| Crystal | System | Functional | Remark | In segregation energy from the middle of the slab, negative values favourable [eV per In] |
|---|---|---|---|---|
| a free-standing (0001) film of 7 cation layers cut from α (corundum, R-3c) Al2O3 | indexed on a 4.8 × 4.8 × 13.0 Å cell, 2×2 cell, bare, doped with 1 In for Al per 78 Å² cell, dopants in the outermost cation layer | r²SCAN+rVV10 | this method missed its lab check | -0.668 |